Compound & Space group & Functional & Remark & Total energy minus that of the Pm configuration in which 62% of pairs are unlike [meV atom⁻¹] \\
\hline
Cd2HgZnS4 & P1 & HSE06 & doubtful: it includes the strain energy of another functional's geometry & -1.583 \\